Formula; Symmetry; Method; Formation energy referenced to the Imm2 phases of Cu2GeS3 and Ag2GeS3 [meV per atom]
triclinic CuAg3Ge2S6; P1; DFT-r2SCAN; 6.591